Computed values

According to HSE06, N on O's site near the interface of amorphous HfO2 on amorphous InGaZn4O7 (0.7 Å into the amorphous HfO2 from interface 2, at a site bonded to 3 Hf) (remark: one site in one model; the defect moves or rebonds away from this site; includes a wider rearrangement of the stack; not converged with the cell's size; its depth differs with its charge; this method missed its lab check) has a transition level above valence band of amorphous InGaZn4O7 (+5/+4) of 1.90 eV, a transition level below conduction band of amorphous InGaZn4O7 (+5/+4) of 0.57 eV, a transition level above valence band of amorphous HfO2 (+5/+4) of 1.90 eV and a transition level below conduction band of amorphous HfO2 (+5/+4) of 3.65 eV.